First-principles data

## amorphous phase of In-Ga-Zn-O with 1:2:1 cation stoichiometry, 18 Zn atoms, pristine, quenched model 2
r2SCAN with semicore states results
remark: such values missed their lab check; a learned potential made the glass
all-site mean magnitude of C_Q (eQV_zz/h) for ⁶⁷Zn: 22.3 MHz
average absolute ⁶⁷Zn NQCC (C_Q) across the 11 sites bonded to 4 O atoms: 20.8 MHz
average absolute ⁶⁷Zn NQCC (C_Q) across the 7 sites bonded to 5 O atoms: 24.8 MHz

## clean Pt(111) surface, reaction Ru(chd)(CO)3 → C9H7O3Ru* + H* (by C-H scission; Ru(chd)(CO)3 = tricarbonyl(1,3-cyclohexadiene)ruthenium), 1.07 nm² periodic slab model
RPBE//r2SCAN+rVV10 results
remark: r2SCAN+rVV10 missed its lab check on barriers; its electronic state is in doubt; the adsorbed molecule has a nearly broken bond
barrier height measured from the adsorbed state: 0.65 eV

## HfO$_{2}$ (Pca2$_{1}$), arsenic interstitial
DD-RSH-CAM results
remark: a lower state may be missing; not converged with the cell's size; an unsure finite-size correction; this method missed its lab check
(5+/3+) CTL above the VBM: 2.74 eV
(5+/3+) CTL below the CBM: 4.37 eV

## methylated amorphous SiO$_{2}$ with 2.8 Si-CH$_{3}$/nm² and 1.4 OH/nm² (model of SiOCH), reaction C5HF6O2* + H2 → Hhfac + H* at a full inhibitor layer of hexafluoroacetylacetone (enol) (bound by Hhfac + OH* → C5HO2F6* + H2O; 0.7 per nm²), 1.45 nm² periodic slab model
r2SCAN+rVV10 results
remark: one patch of a glass that a learned potential made; the slab may have a lower form
newly formed H-Si bond length in the product: 1.47 angstrom

## C at the coincidence interface of Mo(110) with N-terminated TiN(111), one solute atom per 0.98 nm², matched at 14:13 surface cells, rotated by 0.8°, TiN strained by 0.2% and -2.7%
RPBE results
remark: the same calculation in r2SCAN missed its lab check; an idealized interface, with no sites tried inside the TiN; the fracture surfaces are metastable
Rice-Wang change in work of separation per solute atom, solute on the TiN fracture surface (negative if embrittling): 0.35 eV

## dissociative attachment process e + SbHCl$_{2}$ → Cl⁻ + SbHCl in the gas phase
PBE0-D3(BJ)//ωB97X-D3(BJ) results
remark: not checked against measurements
thermochemical threshold at 0 K: -0.23 eV

## amorphous TiO2 with 4.1 OH per nm², inhibitor layer of ethanol (bound by EtOH + OH* → C2H5O* + H2O), 1.46 nm² cell
r2SCAN+rVV10 results
remark: this method missed its lab check on layers' densities and losses; one patch of a glass that a learned potential made; sensitive to the site
number of molecules per unit area at saturation (until sites run out or further molecules gain over 0.6 eV less than the first): 4.1 molecules per nm²

## shorted MIM capacitor with a wurtzite Al$_{0.67}$Sc$_{0.33}$N(0001) dielectric and Pt(111) electrodes, 8 cation planes thick, ordered alloy with zigzag chains of the rarer cation, at +2% biaxial strain, fcc Pt strained to fit the film, abrupt single-domain model
HSE06 band edges on the r2SCAN+rVV10 line-up results
remark: this method missed its lab check
E$_{C}$ − E$_{F}$ at the interface that the polarisation points away from: 1.93 eV
Φ$_{n}$ (P pointing toward the interface): 2.03 eV
φ$_{Bp}$ at the interface where P points from the electrode into the film: 1.72 eV
depth of the valence-band maximum below the electrode Fermi level (P toward the interface): 1.61 eV

## loss of one H atom from adsorbed CCHCH$_{2}$CHC to the Ir(111) surface, leaving CCHCHCHC* and H*
r2SCAN+rVV10//rev-vdW-DF2 results
remark: the same calculation in rev-vdW-DF2 missed its lab check
activation energy from the adsorbed reactant: 1.14 eV

## MoSi$_{2}$ (I4/mmm), unsupported (101) film with a thickness of 0.59 nm, made, 6 atomic layers thick, terminated on each side by Si 0.99 Å above the next Mo plane before relaxation, current in the [1-1-1] direction at 300 K
PBEsol on rescaled r2SCAN geometries results
remark: not checked against measurements
width-normalised ballistic conductance for a chemical potential shift of -0.2 eV: 5.02 G₀/nm
width-normalised ballistic conductance for a chemical potential shift of -0.1 eV: 4.82 G₀/nm
width-normalised ballistic conductance for a chemical potential shift of +0.1 eV: 4.56 G₀/nm
width-normalised ballistic conductance for a chemical potential shift of +0.2 eV: 4.82 G₀/nm

## gas-phase fragmentation [Sc(NH$_{2}$)$_{2}$]⁺ → [Sc(NH$_{2}$)]⁺ + NH$_{2}$
ωB97M-V//ωB97X-D3(BJ) results
remark: not checked against measurements; unsure, as CCSD(T) disagrees
fragmentation energy at 0 K: 4.15 eV

## FE o-phase ZrO$_{2}$ (Pca2_1) containing substitutional Y (12.5% of cations, filling adjacent bc cation planes in turn) and compensating O vacancies (3.12% of O sites), zero external stress, Zr$_{28}$Y$_{4}$O$_{62}$ periodic cell, one domain, index 1 for the long axis and 3 for the polar axis, pointing along P relative to fluorite
LDA results
remark: not checked against measurements; the polar phase is strongly distorted
piezoelectric coefficient e$_{33}$: -0.68 C/m²
piezoelectric coefficient e$_{31}$: -0.20 C/m²
piezoelectric coefficient e$_{32}$: -0.78 C/m²
piezoelectric coefficient e$_{15}$: 0.09 C/m²
piezoelectric coefficient e$_{24}$: 0.93 C/m²

## antipolar orthorhombic (Pbca) Hf$_{0.5}$Zr$_{0.5}$O$_{2}$ doped with 6.25 cat.% Sc, charge-compensated by oxygen vacancies on 1.56% of the O sites, epitaxially strained to the (111) plane of the polar phase at +1% biaxial strain, in its own lowest-energy orientation, single Hf$_{15}$Zr$_{15}$Sc$_{2}$O$_{63}$ SQS
r2SCAN+rVV10 results
average AIM (Bader) charge of Sc: 2.12 e
average AIM (Bader) charge of Hf: 2.73 e
average AIM (Bader) charge of Zr: 2.69 e
average AIM (Bader) charge of O: -1.36 e

## hydrogen interstitial (H_i) in amorphous Ga-Zn oxide with Ga:Zn = 5:1, mean over samples
HISS results
remark: a learned potential made the glass; not checked against measurements
E$_{CBM}$ − ε(+1/-1) for the lowest-energy site at each q (hydride only at q = -1): 0.06 eV
energy separation E$_{C}$ − E$_{T}$ for the +1/-1 transition between the lowest-energy sites of the two charge states: 0.15 eV

## ZrO$_{2}$:Sc (6.25 cat%) in the monoclinic P21/c phase with compensating V_O on 1.56% of sites, epitaxially strained to the (001) plane of the polar phase at -2% biaxial strain, in its own lowest-energy orientation, single Zr$_{30}$Sc$_{2}$O$_{63}$ SQS
r2SCAN+rVV10 results
remark: not checked against measurements
direction-averaged clamped-strain static permittivity: 18.4
strain-clamped static relative permittivity normal to the film, longest cell axis out of plane and unique twofold axis in plane: 16.0
one third of the trace of the optical dielectric tensor: 4.86
lowest principal static κ at fixed strain: 15.8
intermediate principal static dielectric constant at constant strain: 19.4
maximum principal value of the clamped static dielectric tensor (constant strain): 20.1

## MeSH adsorbed on TiN(111), with a full layer of O in the places of the next N, and H on one O in three, non-dissociative adsorption, θ = 1.08 nm⁻²
r2SCAN+rVV10 results
remark: an idealized termination
net Bader charge of the adsorbate: 0.06 e
work function change upon adsorption: 0.02 eV